compound; space group; case; functional; remark; result
ScNbSn intermetallic; P4/nmm; -; PBEsol+DMFT; -; "largest persistent d-electron local moment in the paramagnet 0.115 μB; maximum instantaneous local moment of a d shell 1.740 μB; mass enhancement m*/m 1.047"
Mg₂V₃O₈ (magnesium vanadium oxide); P6₃mc; -; PBEsol+DMFT; -; "largest persistent d-electron local moment in the paramagnet 0.719 μB; maximum instantaneous local moment of a d shell 1.585 μB; mass enhancement m*/m 2.299"
Mn2Fe2PdNi; P2/m; -; PBEsol+DMFT; -; "largest persistent d-electron local moment in the paramagnet 3.507 μB; maximum instantaneous local moment of a d shell 3.676 μB"
Pt2Ni2CuRu3; Fmmm; -; PBEsol+DMFT; -; "largest persistent d-electron local moment in the paramagnet 0.392 μB; maximum instantaneous local moment of a d shell 1.606 μB; mass enhancement m*/m 1.364"
CaMnRhP2; I-4m2; -1% uniaxial strain along [100]; PBEsol+DMFT; -; "largest persistent d-electron local moment in the paramagnet 0.401 μB; maximum instantaneous local moment of a d shell 1.964 μB; mass enhancement m*/m 1.343"
Pd₄S (tetrapalladium sulfide); P4̄2₁c; -1% strain applied along the [110] axis; PBEsol+DMFT; -; "largest persistent d-electron local moment in the paramagnet 0.033 μB; maximum instantaneous local moment of a d shell 0.714 μB; mass enhancement m*/m 1.089"
TiAl₂ intermetallic; P2₁/m; same cell size and shape as NiAl₂; PBEsol+DMFT; -; "largest persistent d-electron local moment in the paramagnet 0.193 μB; maximum instantaneous local moment of a d shell 1.678 μB; mass enhancement m*/m 1.138"
MnTe₂ (manganese ditelluride); P3̄m1; same cell size and shape as VTe₂; PBEsol+DMFT; -; "largest persistent d-electron local moment in the paramagnet 3.172 μB; maximum instantaneous local moment of a d shell 3.397 μB"
CoNi₂Si₃P₆; C2; -; PBEsol+DMFT; -; "largest persistent d-electron local moment in the paramagnet 0.352 μB; maximum instantaneous local moment of a d shell 1.432 μB; mass enhancement m*/m 1.352"
TiIrPtAu intermetallic; Pmmm; same cell size and shape as TiIrPtNi; PBEsol+DMFT; -; "largest persistent d-electron local moment in the paramagnet 0.101 μB; maximum instantaneous local moment of a d shell 1.570 μB; mass enhancement m*/m 1.092"
RhPSe; P2₁3; external pressure of 10 GPa; PBEsol+DMFT; -; "largest persistent d-electron local moment in the paramagnet 0.030 μB; maximum instantaneous local moment of a d shell 1.167 μB"
Au₃Mn₂ intermetallic; I4/mmm; -; PBEsol+DMFT; not the ground state; "largest persistent d-electron local moment in the paramagnet 3.835 μB; maximum instantaneous local moment of a d shell 3.928 μB"